Relaxed structures from a DFT study of these cases:
- an O vacancy with added S near the interface of amorphous HfO2 on amorphous SiO2
- an O vacancy near the interface of amorphous HfO2 on amorphous SiO2

They can include metastable forms and reference structures, such as a clean host or a free molecule. Learned potentials proposed many of the starting structures, and made any amorphous part.

A periodic cell (Hf40O149SSi35, charge -2), relaxed in r2SCAN:
225
Lattice="11 0 0 0 11 0 0 0 24.3671" pbc="T T T"
O 7.044 3.655 0.037
Si 8.01 2.345 0.177
Hf 8.068 7.324 0.177
Hf 3.331 10.757 0.236
O 1.259 3.262 0.545
O 0.811 8.7 0.487
O 7.051 1.219 0.903
Hf 4.341 7.593 0.916
O 9.327 2.766 1.05
O 1.611 0.283 1.238
Hf 10.597 4.599 1.153
O 6.264 7.991 1.205
Hf 10.84 10.312 1.3
O 8.729 5.764 1.42
O 9.064 8.699 1.393
Hf 7.306 10.075 1.482
O 3.995 0.885 1.849
O 3.501 9.296 1.834
O 9.09 0.136 1.972
Hf 2.281 2.134 2.079
O 0.613 5.931 2.187
O 4.25 3.353 2.464
O 3.444 6.673 2.453
Hf 5.696 1.927 2.681
O 0.248 1.629 2.927
O 7.409 2.996 2.923
O 5.847 10.78 2.899
O 0.237 9.161 2.983
Hf 9.278 1.904 3.101
O 9.842 4.101 3.223
Hf 7.947 4.954 3.202
Hf 1.611 7.53 3.26
O 7.563 9.139 3.283
O 1.777 3.629 3.373
Hf 9.394 8.342 3.46
Hf 3.703 10.445 3.51
Hf 4.019 5.038 3.649
O 5.994 5.473 3.564
O 2.557 1.023 3.901
O 8.183 0.594 4.327
Hf 0.489 5.036 4.253
O 8.352 6.677 4.311
O 10.896 7.131 4.431
O 2.796 8.785 4.455
O 5.408 1.692 4.619
O 2.311 6.034 4.673
Hf 6.687 10.123 4.822
Hf 1.095 2.068 4.929
O 9.947 2.264 5.182
O 4.699 10.209 5.218
O 3.939 3.891 5.316
O 9.249 9.128 5.349
O 7.659 4.409 5.404
O 6.18 8.21 5.408
O 0.293 0.186 5.628
Hf 6.606 6.247 5.609
O 4.575 6.308 5.565
O 1.353 3.831 5.873
Hf 9.207 0.347 6.054
O 10.202 5.277 6.054
Hf 4.161 8.36 6.081
Hf 9.861 7.275 6.222
Hf 4.473 2.2 6.311
Hf 9.105 3.626 6.533
Hf 2.752 5.176 6.536
O 2.469 1.597 6.572
O 7.29 10.67 6.682
O 8.041 6.775 7.051
O 0.503 8.075 7.098
O 8.401 1.832 7.18
Hf 0.848 10.129 7.169
O 2.78 9.7 7.35
O 4.897 0.57 7.533
O 3.225 7.028 7.462
O 5.947 2.883 7.576
O 9.829 10.307 7.736
O 3.457 3.673 7.928
O 5.102 8.772 7.866
O 0.007 3.064 7.994
O 1.292 5.529 8.042
O 5.832 5.769 8.114
Hf 6.784 0.978 8.201
Hf 1.857 2.279 8.381
O 8.815 4.272 8.462
O 0.878 0.501 8.642
Hf 1.708 7.447 8.73
Hf 7.806 6.039 8.945
Hf 4.018 10.342 8.911
Hf 5.116 4.01 9.199
Hf 10.833 4.646 9.182
O 9.839 6.557 9.16
Hf 4.915 7.371 9.277
O 3.296 1.272 9.476
O 0.465 8.984 9.576
O 6.107 10.442 9.59
O 8.434 1.091 9.655
O 3.209 8.494 9.667
Hf 10.108 10.813 9.692
O 6.932 7.626 9.769
O 3.808 5.794 9.923
O 5.954 2.175 10.035
O 6.877 4.582 10.147
O 1.418 3.58 10.249
O 1.11 6.346 10.494
Hf 7.972 2.891 10.552
O 9.063 9.263 10.619
O 9.873 3.575 10.794
Hf 10.472 7.734 10.817
O 4.003 3.642 10.998
Hf 7.052 9.352 10.96
O 10.881 0.829 11.153
O 3.885 10.581 11.233
Hf 4.205 1.67 11.324
O 5.145 8.322 11.303
Hf 2.592 5.076 11.383
Hf 0.323 2.581 11.81
S 8.894 6.073 11.894
Si 4.167 9.3 12.166
O 7.322 10.854 12.198
O 2.386 1.877 12.32
O 7.828 2.418 12.422
O 0.238 8.033 12.584
O 5.401 1.556 12.886
O 0.943 4.348 12.925
Si 6.963 1.181 13.031
O 3.436 5.874 13.013
O 2.904 8.69 12.984
O 7.237 8.224 13.083
O 5.149 9.766 13.414
Si 8.329 7.094 13.576
O 0.313 1.922 13.733
Si 1.833 1.429 13.807
O 1.942 10.855 14.001
Si 0.018 7.665 14.125
Si 6.081 8.703 14.175
O 9.549 4.162 14.306
Si 0.16 4.575 14.359
Si 4.272 6.037 14.368
O 5.269 7.336 14.412
O 9.439 7.925 14.423
Si 2.309 9.351 14.352
O 7.371 0.942 14.587
O 5.065 4.631 14.627
O 7.665 6.02 14.592
O 0.327 6.164 14.586
O 2.772 2.161 14.882
O 1.009 8.622 14.959
Si 8.389 4.741 15.29
O 6.936 9.421 15.356
O 3.401 9.332 15.551
O 0.687 3.918 15.749
O 7.186 3.78 15.837
O 3.417 6.271 15.751
Si 7.595 10.886 15.76
Si 5.567 3.913 15.996
O 9.152 10.934 16.248
O 4.894 2.463 16.296
Si 3.341 2.014 16.378
O 9.237 5.253 16.56
O 0.243 1.489 16.811
O 3.041 0.532 16.925
Si 3.34 9.962 17.035
O 6.807 0.33 17.096
Si 0.836 3.003 17.062
O 5.026 4.829 17.244
Si 4.161 6.21 17.195
O 2.437 2.955 17.345
Si 9.959 0.703 17.434
O 5.273 7.369 17.417
O 4.747 9.869 17.741
O 2.35 9.091 17.966
Si 8.934 5.712 18.063
O 7.598 6.56 18.1
O 9.11 1.863 18.226
Si 6.152 10.394 18.217
O 3.063 6.494 18.349
O 0.107 3.531 18.423
Si 6.427 7.527 18.543
O 7.002 9.045 18.526
O 10.168 6.608 18.553
O 10.361 10.623 18.578
O 8.687 4.391 18.954
Si 2.594 7.899 19.049
Si 9.673 3.127 19.09
O 5.959 0.261 19.541
O 1.214 7.635 19.775
Si 10.672 7.265 19.93
O 5.91 7.1 20.018
Si 9.909 10.245 20.096
O 3.669 8.386 20.171
O 9.876 8.64 20.249
O 8.428 10.797 20.408
Si 7.028 0.533 20.705
O 9.719 2.814 20.689
O 7.224 2.121 20.789
O 10.466 6.176 21.106
Si 4.749 7.555 21.065
O 10.948 10.934 21.123
Si 8.394 2.845 21.641
O 3.96 6.28 21.667
O 7.871 4.323 22.003
O 6.378 10.99 22.059
O 5.456 8.512 22.178
Si 0.462 0.328 22.605
O 1.021 1.866 22.579
O 5.245 4.233 22.608
O 1.065 7.479 22.58
O 2.639 4.099 22.741
Si 10.694 6.548 22.68
Si 3.913 5.138 22.845
O 1.756 10.265 22.898
O 8.559 2.014 23.031
Si 6.167 9.72 23.009
Si 6.725 4.625 23.129
O 9.463 7.427 23.179
Si 2.014 2.794 23.499
O 6.806 6.159 23.526
Si 1.632 8.661 23.494
O 10.829 5.275 23.655
O 3.219 8.591 23.815
O 7.533 9.32 23.775
O 10.448 10.998 23.781
O 3.153 1.775 24.039
O 3.972 5.915 24.246
O 5.276 10.244 24.262

A periodic cell (Hf40O149SSi35, charge -1, net moment 1 μB), relaxed in r2SCAN:
225
Lattice="11 0 0 0 11 0 0 0 24.3671" pbc="T T T"
O 7.05 3.696 0.064
Si 7.999 2.373 0.19
Hf 8.061 7.348 0.191
Hf 3.346 10.779 0.206
O 1.243 3.272 0.553
O 0.847 8.758 0.614
O 7.015 1.265 0.911
Hf 4.345 7.617 0.896
O 9.317 2.794 1.078
O 1.67 0.301 1.237
Hf 10.607 4.599 1.172
O 6.262 8.004 1.22
O 9.051 8.715 1.422
Hf 10.843 10.447 1.433
O 8.73 5.819 1.506
Hf 7.276 10.086 1.484
O 4.013 0.908 1.846
O 3.487 9.309 1.849
O 8.997 0.154 1.975
Hf 2.264 2.121 2.063
O 0.663 5.867 2.277
O 4.156 3.389 2.496
O 3.445 6.722 2.451
Hf 5.663 1.966 2.682
O 0.144 1.328 2.885
O 5.854 10.803 2.921
O 7.383 3.018 2.97
O 0.205 9.153 3.026
Hf 9.235 1.884 3.122
O 9.826 4.114 3.227
Hf 1.62 7.636 3.215
Hf 7.912 4.979 3.257
O 7.537 9.121 3.299
O 1.482 3.438 3.378
Hf 9.341 8.281 3.444
Hf 3.748 10.466 3.488
O 5.988 5.502 3.625
Hf 4.027 5.108 3.657
O 2.545 1.006 3.887
Hf 0.397 4.981 4.337
O 8.362 6.666 4.348
O 8.182 0.587 4.36
O 10.926 7.098 4.402
O 2.778 8.766 4.427
O 5.351 1.701 4.603
O 2.2 5.984 4.568
Hf 6.685 10.082 4.854
Hf 1.128 1.949 4.991
O 10.014 2.32 5.156
O 4.698 10.185 5.21
O 3.908 3.897 5.284
O 9.268 9.087 5.324
O 6.146 8.159 5.448
O 7.669 4.427 5.454
O 4.47 6.305 5.548
O 0.3 0.153 5.714
O 1.31 3.866 5.789
Hf 6.545 6.207 5.765
O 10.191 5.295 6.02
Hf 9.223 0.322 6.075
Hf 4.123 8.378 6.118
Hf 4.473 2.219 6.324
Hf 9.855 7.289 6.269
O 2.461 1.647 6.57
Hf 9.125 3.608 6.607
Hf 2.788 5.175 6.563
O 7.294 10.654 6.688
O 0.542 8.035 7.043
O 8.046 6.834 7.066
O 8.409 1.824 7.154
O 2.786 9.739 7.321
Hf 0.819 10.071 7.309
O 4.896 0.579 7.515
O 3.246 7.006 7.504
O 5.956 2.889 7.563
O 9.761 10.287 7.745
O 0.012 3.118 7.931
O 3.462 3.696 7.883
O 5.092 8.786 7.863
O 1.291 5.511 7.962
O 5.883 5.783 7.986
Hf 6.779 0.982 8.212
Hf 1.838 2.282 8.446
O 8.823 4.291 8.496
O 0.811 0.59 8.648
Hf 1.659 7.436 8.78
Hf 4.029 10.34 8.912
Hf 7.844 6.091 8.971
O 9.907 6.608 8.983
Hf 5.127 4 9.213
Hf 10.867 4.67 9.198
Hf 4.883 7.355 9.262
O 0.478 9.118 9.413
O 3.31 1.264 9.46
O 8.424 1.139 9.642
O 6.092 10.466 9.582
O 6.892 7.638 9.734
O 3.184 8.484 9.653
Hf 10.066 10.797 9.729
O 3.876 5.737 9.92
O 5.96 2.187 10.021
O 6.853 4.614 10.107
O 1.44 3.497 10.213
O 1.121 6.164 10.446
Hf 7.987 2.929 10.549
O 9.006 9.239 10.564
Hf 10.527 7.758 10.735
O 9.918 3.511 10.759
O 4.008 3.602 10.991
Hf 7.038 9.351 10.963
O 10.857 0.753 11.217
O 3.884 10.562 11.224
Hf 4.226 1.638 11.335
O 5.12 8.299 11.269
Hf 2.605 5.028 11.404
S 8.936 6.036 11.739
Hf 0.338 2.517 11.813
Si 4.176 9.282 12.161
O 7.366 10.87 12.164
O 2.402 1.842 12.317
O 7.838 2.441 12.413
O 0.372 7.958 12.484
O 5.432 1.537 12.88
O 0.984 4.3 12.904
Si 7.003 1.181 13.019
O 3.452 5.872 13.001
O 7.248 8.195 12.998
O 2.933 8.682 13.001
Si 8.354 7.051 13.43
O 5.2 9.746 13.374
O 0.338 1.906 13.745
Si 1.862 1.419 13.821
Si 0.074 7.625 14.021
O 1.982 10.851 14.025
Si 6.129 8.676 14.136
O 9.482 7.882 14.244
O 9.583 4.151 14.284
Si 0.196 4.546 14.341
Si 4.292 6.035 14.358
O 5.306 7.323 14.392
Si 2.325 9.337 14.364
O 7.699 5.99 14.463
O 0.373 6.138 14.533
O 7.429 0.926 14.566
O 5.075 4.627 14.616
O 2.804 2.176 14.875
O 1.001 8.606 14.903
Si 8.412 4.755 15.246
O 7.001 9.392 15.302
O 3.404 9.304 15.572
O 0.699 3.904 15.747
O 3.439 6.285 15.738
Si 7.623 10.864 15.742
O 7.209 3.807 15.818
Si 5.589 3.925 15.991
O 4.918 2.475 16.3
O 9.162 10.908 16.284
Si 3.366 2.022 16.376
O 9.234 5.323 16.514
O 0.251 1.475 16.825
O 3.066 0.533 16.903
O 6.776 0.305 17.041
Si 3.339 9.961 17.046
Si 0.849 2.991 17.064
O 5.045 4.846 17.233
Si 4.178 6.227 17.185
O 2.449 2.948 17.346
O 5.292 7.382 17.413
Si 9.971 0.692 17.459
O 4.73 9.863 17.785
Si 8.943 5.725 18.037
O 2.331 9.107 17.979
O 7.614 6.581 18.117
O 9.109 1.851 18.238
Si 6.15 10.402 18.203
O 3.077 6.515 18.339
O 0.11 3.525 18.419
Si 6.438 7.546 18.545
O 7.01 9.064 18.525
O 10.184 6.59 18.569
O 10.379 10.635 18.625
O 8.685 4.387 18.901
Si 9.671 3.13 19.078
Si 2.594 7.909 19.051
O 5.979 0.297 19.514
O 1.226 7.627 19.799
Si 10.682 7.26 19.941
O 5.916 7.126 20.025
Si 9.9 10.24 20.13
O 3.665 8.399 20.179
O 9.882 8.632 20.264
O 8.417 10.789 20.434
Si 7.021 0.54 20.703
O 9.704 2.845 20.688
O 7.215 2.126 20.816
O 10.487 6.185 21.139
Si 4.746 7.567 21.064
O 10.902 10.922 21.203
Si 8.387 2.864 21.647
O 3.959 6.289 21.669
O 7.856 4.342 22.014
O 6.346 10.986 22.049
O 5.442 8.505 22.209
O 1 1.882 22.602
O 5.233 4.244 22.639
Si 0.43 0.346 22.666
Si 10.673 6.581 22.704
O 1.041 7.509 22.674
O 2.619 4.126 22.752
Si 3.903 5.157 22.849
O 8.562 2.047 23.05
Si 6.167 9.722 23.009
O 1.731 10.29 22.958
Si 6.717 4.646 23.143
O 9.437 7.459 23.182
Si 2.004 2.812 23.496
O 6.798 6.177 23.554
Si 1.603 8.696 23.581
O 10.777 5.318 23.716
O 3.209 8.629 23.831
O 7.533 9.332 23.783
O 10.457 0.044 23.887
O 3.151 1.803 24.042
O 3.952 5.937 24.253
O 5.293 10.242 24.288

A periodic cell (Hf40O149SSi35, charge +1, net moment 1 μB), relaxed in r2SCAN:
225
Lattice="11 0 0 0 11 0 0 0 24.3671" pbc="T T T"
O 7.031 3.687 0.087
Hf 8.037 7.362 0.147
Si 7.991 2.369 0.186
Hf 3.305 10.761 0.224
O 1.211 3.286 0.614
O 0.806 8.712 0.555
O 7.021 1.252 0.93
Hf 4.334 7.604 0.903
O 9.308 2.801 1.082
Hf 10.569 4.623 1.137
O 6.245 8.017 1.239
O 1.619 0.269 1.281
Hf 10.81 10.357 1.349
O 9.046 8.712 1.413
O 8.72 5.816 1.474
Hf 7.267 10.083 1.478
O 3.974 0.884 1.88
O 3.424 9.275 1.879
O 9.027 0.144 1.984
Hf 2.229 2.095 2.088
O 0.637 5.851 2.316
O 4.141 3.368 2.504
O 3.425 6.702 2.476
Hf 5.653 1.955 2.669
O 0.185 1.45 2.948
O 5.838 10.796 2.923
O 7.379 2.999 2.975
O 0.21 9.124 3.004
Hf 9.238 1.879 3.106
O 9.811 4.115 3.231
Hf 7.883 4.967 3.187
Hf 1.638 7.642 3.239
O 7.549 9.142 3.305
Hf 9.335 8.274 3.432
O 1.565 3.462 3.544
Hf 3.738 10.448 3.493
Hf 4.001 5.078 3.647
O 5.964 5.485 3.603
O 2.533 0.97 3.921
Hf 0.349 5.009 4.313
O 8.339 6.648 4.303
O 8.189 0.585 4.372
O 10.925 7.109 4.43
O 2.776 8.752 4.477
O 5.36 1.704 4.605
O 2.186 5.958 4.623
Hf 6.682 10.109 4.842
Hf 1.091 1.88 4.99
O 9.999 2.309 5.176
O 4.693 10.203 5.228
O 3.872 3.888 5.31
O 9.266 9.065 5.334
O 7.636 4.421 5.423
O 6.158 8.181 5.437
O 4.493 6.304 5.549
O 0.277 0.101 5.685
Hf 6.569 6.224 5.7
O 1.285 3.839 5.858
O 10.196 5.288 6.019
Hf 9.2 0.311 6.095
Hf 4.162 8.396 6.124
Hf 4.47 2.193 6.316
Hf 9.874 7.311 6.274
O 2.446 1.611 6.59
Hf 9.068 3.611 6.552
Hf 2.859 5.214 6.577
O 7.294 10.658 6.697
O 8.063 6.805 7.044
O 0.552 8.059 7.084
O 8.425 1.821 7.19
Hf 0.832 10.099 7.293
O 2.778 9.708 7.39
O 4.894 0.573 7.539
O 3.288 7.023 7.498
O 5.95 2.885 7.555
O 0.103 3.176 7.769
O 9.793 10.255 7.769
O 3.46 3.689 7.897
O 5.119 8.787 7.884
O 1.329 5.542 7.955
O 5.88 5.783 8.018
Hf 6.771 0.985 8.228
Hf 1.893 2.263 8.473
O 8.867 4.293 8.453
O 0.782 0.591 8.665
Hf 1.737 7.44 8.743
Hf 7.843 6.075 8.952
O 9.903 6.595 9.041
Hf 4.063 10.327 8.957
Hf 5.134 4.003 9.211
Hf 10.869 4.689 9.153
Hf 4.933 7.36 9.289
O 3.319 1.26 9.479
O 0.506 9.002 9.521
O 6.127 10.46 9.605
O 8.435 1.135 9.659
O 6.949 7.645 9.743
O 3.228 8.476 9.676
Hf 10.044 10.854 9.738
O 3.847 5.765 9.905
O 5.969 2.195 10.023
O 6.877 4.609 10.104
O 1.423 3.544 10.176
O 1.109 6.291 10.428
Hf 7.983 2.928 10.578
O 9.073 9.253 10.619
O 9.919 3.541 10.711
Hf 10.495 7.755 10.789
O 4.004 3.623 10.986
Hf 7.059 9.347 11.009
O 10.876 0.793 11.2
O 3.906 10.571 11.228
O 5.154 8.313 11.275
Hf 4.219 1.656 11.374
Hf 2.616 5.057 11.415
Hf 0.333 2.561 11.825
S 8.918 6.065 11.78
Si 4.188 9.286 12.171
O 7.393 10.89 12.162
O 2.389 1.878 12.311
O 7.862 2.449 12.433
O 0.296 7.985 12.527
O 5.453 1.554 12.877
O 0.979 4.34 12.888
Si 7.021 1.187 13.044
O 3.47 5.875 12.99
O 7.262 8.209 13.033
O 2.935 8.684 12.989
O 5.217 9.758 13.369
Si 8.349 7.064 13.507
O 0.329 1.93 13.733
Si 1.851 1.429 13.823
O 1.973 10.855 13.969
Si 0.064 7.645 14.085
Si 6.123 8.689 14.168
O 9.586 4.179 14.269
O 9.475 7.881 14.33
Si 0.199 4.565 14.353
Si 4.3 6.034 14.369
O 5.3 7.332 14.383
Si 2.334 9.356 14.357
O 7.679 5.982 14.492
O 0.396 6.153 14.545
O 7.425 0.923 14.582
O 5.078 4.623 14.608
O 2.799 2.171 14.871
O 1.014 8.633 14.918
Si 8.408 4.738 15.259
O 6.992 9.403 15.328
O 3.424 9.336 15.549
O 0.704 3.906 15.741
O 3.437 6.283 15.734
O 7.207 3.781 15.806
Si 7.63 10.871 15.772
Si 5.586 3.913 15.988
O 4.914 2.463 16.286
O 9.175 10.919 16.277
Si 3.361 2.019 16.38
O 9.233 5.299 16.521
O 0.255 1.487 16.823
O 3.047 0.532 16.902
Si 3.345 9.964 17.041
O 6.799 0.314 17.075
Si 0.851 3.001 17.072
O 5.044 4.838 17.224
Si 4.168 6.215 17.192
O 2.453 2.959 17.34
O 5.27 7.381 17.426
Si 9.977 0.702 17.461
O 4.739 9.874 17.768
Si 8.927 5.724 18.04
O 2.344 9.086 17.953
O 7.587 6.562 18.101
O 9.117 1.859 18.244
Si 6.153 10.398 18.22
O 3.061 6.491 18.34
O 0.113 3.538 18.423
O 10.159 6.616 18.547
O 7.005 9.053 18.537
Si 6.426 7.536 18.551
O 10.373 10.634 18.62
O 8.687 4.394 18.92
Si 2.586 7.895 19.038
Si 9.675 3.138 19.086
O 5.969 0.281 19.537
O 1.211 7.632 19.779
Si 10.667 7.273 19.918
O 5.911 7.117 20.037
Si 9.896 10.248 20.124
O 3.652 8.382 20.176
O 9.876 8.642 20.275
O 8.419 10.802 20.455
Si 7.016 0.544 20.715
O 9.703 2.849 20.699
O 7.205 2.132 20.824
O 10.465 6.185 21.111
Si 4.734 7.56 21.064
O 10.921 10.935 21.181
Si 8.381 2.867 21.646
O 3.953 6.288 21.697
O 7.848 4.34 22.039
O 6.34 0.003 22.071
O 5.419 8.508 22.217
Si 0.427 0.352 22.645
O 0.984 1.892 22.642
O 1.044 7.504 22.621
O 5.213 4.228 22.663
Si 10.671 6.583 22.666
O 2.599 4.128 22.802
Si 3.89 5.153 22.867
Si 6.132 9.733 23.01
O 1.732 10.298 22.966
O 8.555 2.046 23.056
Si 6.697 4.631 23.154
O 9.439 7.455 23.176
Si 1.974 2.826 23.544
Si 1.6 8.681 23.538
O 6.772 6.165 23.574
O 10.789 5.329 23.697
O 10.436 0.023 23.85
O 3.195 8.622 23.845
O 7.501 9.337 23.793
O 3.096 1.812 24.14
O 3.946 5.929 24.28
O 5.258 10.248 24.301

A periodic cell (Hf40O149SSi35, charge +4), relaxed in r2SCAN:
225
Lattice="11 0 0 0 11 0 0 0 24.3671" pbc="T T T"
O 6.959 3.484 0.095
Hf 8.115 7.355 0.078
Si 8.084 2.305 0.217
Hf 3.322 10.678 0.192
O 1.3 3.309 0.496
O 0.98 8.555 0.496
Hf 4.377 7.528 0.812
O 7.359 1.097 1.107
O 9.346 2.9 1.092
Hf 10.669 4.606 1.098
Hf 10.859 10.208 1.144
O 6.274 8.002 1.242
O 1.64 0.245 1.292
O 9.024 8.915 1.329
Hf 7.083 9.939 1.429
O 8.819 5.958 1.515
O 4.061 0.858 1.795
O 3.453 9.231 1.811
Hf 2.422 2.105 1.882
O 9.821 0.373 2.341
O 0.708 5.832 2.277
O 3.515 6.657 2.393
O 4.161 3.355 2.542
Hf 5.7 1.928 2.733
O 0.446 2.139 2.848
O 7.361 3.102 2.945
O 0.272 9.039 2.857
O 5.767 10.748 2.917
Hf 9.188 2.026 3.14
Hf 1.692 7.593 3.084
Hf 7.946 5.08 3.181
O 1.28 3.307 3.293
O 9.808 4.194 3.273
O 7.593 9.228 3.271
Hf 9.393 8.364 3.355
Hf 3.669 10.425 3.457
O 6.049 5.598 3.625
Hf 4.114 5.134 3.672
O 2.564 1.062 3.845
O 8.08 0.7 4.314
Hf 0.339 5.086 4.346
O 8.41 6.751 4.33
O 10.982 7.148 4.379
O 2.766 8.715 4.402
O 2.245 5.903 4.484
O 5.416 1.685 4.636
Hf 6.626 10.144 4.814
Hf 1.204 1.945 5.056
O 10.047 2.287 5.112
O 9.352 9.181 5.224
O 4.628 10.201 5.19
O 3.874 3.849 5.266
O 7.694 4.482 5.439
O 6.146 8.201 5.386
O 4.523 6.254 5.549
O 0.322 0.157 5.604
O 1.285 3.893 5.731
Hf 6.593 6.262 5.71
Hf 9.203 0.339 5.984
O 10.199 5.361 6.024
Hf 9.835 7.372 6.145
Hf 4.133 8.366 6.081
Hf 4.487 2.208 6.332
Hf 9.138 3.614 6.539
Hf 2.775 5.134 6.54
O 2.459 1.617 6.618
O 7.317 10.65 6.642
O 8.415 1.834 7.113
O 8.107 6.889 7.076
O 0.43 8.048 7.155
Hf 0.835 10.091 7.176
O 3.135 7.013 7.339
O 2.772 9.675 7.342
O 4.914 0.549 7.502
O 5.955 2.885 7.555
O 9.814 10.309 7.694
O 0.033 3.067 7.943
O 3.441 3.681 7.888
O 5.102 8.71 7.853
O 1.251 5.52 8.023
O 5.859 5.785 8.017
Hf 6.8 0.962 8.18
O 8.871 4.33 8.387
Hf 1.837 2.238 8.503
O 0.867 0.467 8.628
Hf 1.746 7.421 8.723
Hf 7.785 6.019 8.902
Hf 4.048 10.326 8.909
Hf 5.139 3.991 9.189
Hf 10.83 4.622 9.223
Hf 4.963 7.371 9.33
O 3.335 1.259 9.456
O 6.136 10.409 9.548
O 8.436 1.09 9.615
O 3.241 8.465 9.643
O 0.489 8.947 9.596
O 9.656 6.391 9.693
Hf 10.062 10.806 9.672
O 3.83 5.781 9.85
O 6.98 7.547 9.874
O 5.973 2.167 10.004
O 6.907 4.586 10.132
O 1.403 3.554 10.23
O 1.146 6.356 10.489
Hf 7.941 2.849 10.588
O 9.077 9.22 10.63
O 9.845 3.574 10.801
O 4.018 3.628 10.935
Hf 10.558 7.779 10.864
Hf 7.058 9.367 10.982
O 10.89 0.84 11.073
O 3.887 10.567 11.188
O 5.162 8.319 11.283
Hf 4.185 1.657 11.353
Hf 2.628 5.067 11.35
Hf 0.301 2.552 11.832
Si 4.173 9.298 12.146
O 7.383 10.894 12.147
O 2.366 1.944 12.301
O 7.854 2.438 12.462
S 8.921 5.552 12.701
O 0.104 8.011 12.696
O 5.425 1.555 12.848
O 0.878 4.395 12.921
Si 6.984 1.176 13.043
O 3.407 5.863 12.961
O 2.937 8.689 12.996
O 7.34 8.178 13.112
O 5.226 9.788 13.32
O 0.284 1.862 13.697
Si 1.835 1.452 13.804
O 2.088 10.895 13.926
Si 8.325 7.209 13.97
O 9.408 4.641 14.139
Si 6.071 8.705 14.148
Si 4.245 6.051 14.326
O 5.239 7.348 14.271
Si 0.073 7.762 14.279
Si 0.262 4.714 14.381
Si 2.419 9.409 14.379
O 7.368 0.914 14.578
O 5.04 4.65 14.58
O 0.46 6.257 14.704
O 9.514 7.987 14.702
O 2.712 2.252 14.864
O 7.559 6.276 15.043
O 1.087 8.751 14.997
O 6.938 9.387 15.326
Si 8.221 4.873 15.493
O 3.518 9.392 15.562
O 0.439 3.84 15.69
O 3.393 6.323 15.69
O 7.107 3.781 15.811
Si 7.554 10.871 15.774
Si 5.468 3.929 15.979
O 4.821 2.484 16.279
O 9.09 10.917 16.285
Si 3.266 2.052 16.371
O 9.261 5.079 16.661
O 0.171 1.467 16.827
O 2.983 0.562 16.887
O 6.681 0.33 17.034
Si 0.729 2.984 17.066
Si 3.332 10.006 17.065
O 4.966 4.868 17.204
Si 4.132 6.27 17.15
O 2.333 3.018 17.281
O 5.274 7.41 17.325
Si 9.9 0.675 17.476
O 2.294 9.113 17.917
O 4.667 9.917 17.9
O 7.578 6.524 18.033
Si 8.906 5.663 18.148
Si 6.128 10.415 18.227
O 9.063 1.83 18.296
O 3.044 6.549 18.303
O 0.03 3.541 18.418
O 10.142 6.586 18.548
Si 6.429 7.546 18.458
O 7.008 9.063 18.452
O 10.3 10.569 18.586
Si 2.553 7.938 19.014
Si 9.635 3.101 19.144
O 8.638 4.372 19.067
O 6.045 0.309 19.54
O 1.18 7.665 19.752
O 5.896 7.133 19.935
Si 10.655 7.26 19.91
Si 9.893 10.2 20.109
O 3.619 8.398 20.164
O 9.823 8.598 20.283
O 8.462 10.8 20.54
Si 7.056 0.556 20.741
O 9.759 2.795 20.746
O 7.249 2.14 20.897
Si 4.733 7.551 20.981
O 10.474 6.146 21.084
O 0.026 10.856 21.074
O 3.991 6.255 21.604
Si 8.455 2.826 21.713
O 6.324 0.007 22.071
O 5.448 8.469 22.149
O 7.959 4.297 22.167
Si 0.493 0.289 22.537
O 1.142 7.418 22.531
O 1.054 1.824 22.559
O 5.279 4.215 22.607
Si 10.746 6.536 22.623
O 2.667 4.066 22.66
Si 3.936 5.114 22.758
Si 6.143 9.693 22.94
O 1.788 10.233 22.934
O 8.647 1.969 23.101
Si 6.733 4.538 23.211
O 9.56 7.454 23.182
Si 2.023 2.798 23.428
Si 1.713 8.586 23.441
O 10.836 5.291 23.664
O 6.832 6.056 23.716
O 3.308 8.583 23.746
O 7.497 9.259 23.718
O 10.46 10.949 23.708
O 3.117 1.787 24.119
O 3.951 5.881 24.183
O 5.312 10.207 24.291
